DFT results

At the HSE level, a substitutional cesium impurity at the barium site (site 2 of 2) in Ba4 Co1 O8 Ta1 [Cmmm, No. 65] (1 in 12) (remark: doubtful: the run may have ended in a false, metastable or unconverged electronic or spin state) shows a theoretical largest spacing between adjacent energy levels near the Fermi level of 0.889 eV, a theoretical electronic gap between occupied and empty levels of 0.129 eV, a net spin magnetic moment per cell of 7 Bohr magnetons and a maximum site-projected spin moment of 2.254 Bohr magnetons.
At the HSE level, a substitutional manganese impurity at the silicon site in tetragonal FeSi2 (1 in 16) shows a substitution energy E_sub of 0.33 eV.
At the HSE level, a substitutional lead impurity at the titanium site in Au4 Ti1 [C2/m, No. 12] (1 in 6) shows a mean density of states in a window of roughly ±0.4 eV centred on EF of 0.319 states/eV per atom.
At the r2SCAN+rVV10 level, Br6 Pb2 Sn1 [C2/m, No. 12] shows an a-axis lattice constant of 7.576 angstrom, a lattice constant b of 4.375 angstrom, a unit cell dimension c of 18.99 angstrom, a theoretical density of 5.390 g/cm3, a nearest-neighbor distance averaged over all atoms of 3.026 angstrom and an average distance from Sn to its 6 nearest neighbors of 3.002 angstrom.
According to HSE12s, a (110)-oriented surface of Ba1 N4 W1 Zr1 [P2_1/m, No. 11] (8.0 Å film) (remark: doubtful: the cells may differ in a second way, such as a distortion that only some of them made, so their differences needn't come from the stated change) has a theoretical band gap of 2.80 eV.
According to PBEsol+SOC, FeRhNi2 [I4/mmm] has a theoretical band gap of 0.00 eV.
At the r²SCAN level, a substitutional silicon impurity at the carbon site (next to 1 H) in ZnC4H2O4 [C2/c, No. 15] (1 in 16) (remark: doubtful: it includes the strain energy of another functional's geometry) shows a substitution energy E_sub of 1.57 eV.
According to r²SCAN, Ru substituting for Si in TaSi2 [P3212] (1 in 18) has a substitution energy E_sub of 1.60 eV.
At the GAM level, a (100) film of SrAu4ZnIn (about 7 Å thick, with Cu for the outermost Au) (remark: doubtful) shows a mean density of states in a window of roughly ±0.2 eV centred on EF of 0.356 states/eV per atom.
According to HISS, a (100)-oriented surface of Cd2 P4 Si1 Sn1 [I-4, No. 82] (11.5 Å film) has a theoretical minimum direct band gap of 1.712 eV.
According to rVV10, a two-dimensional (2D) nanosheet of Pt2 S3 Se3 Ta1 [Cm, No. 8] (2 layers) (remark: doubtful) has a work function Φ of 4.84 eV.
At the MACE-MPA-0 (machine-learned potential) level, a (110)-oriented surface of B2 LiTl (16.9 Å film) shows a surface energy σ of 0.45 J/m2.
At the rVV10 level, a neutral S vacancy (site 4 of 4) in ZrNb2MoS8 [Imm2] (24-atom cell) shows a mean density of states in a window of roughly ±0.4 eV centred on EF of 0.595 states/eV per atom, a spin polarization near the Fermi level of -0.69 % and a maximum site-projected spin moment of 0.091 Bohr magnetons.
At the PET-OMat-S (machine-learned potential) level, a substitutional mercury impurity at the cadmium site (site 5 of 5) in Cd5 S7 Zn2 [P1, No. 1] (1 in 10) shows a substitution energy E_sub of 1.06 eV.
At the r²SCAN level, a (110)-oriented surface of Co2 Cu1 Pt3 [P4/mmm, No. 123] (7.6 Å film) shows a net magnetization of 0.84 Bohr magnetons per atom.
At the r2SCAN+SOC level, a (110)-oriented surface of Pd4 Te1 [P-42_1c, No. 114] (15.2 Å film) (remark: doubtful: it includes the strain energy of another functional's geometry) shows a surface energy σ of 0.75 J/m2.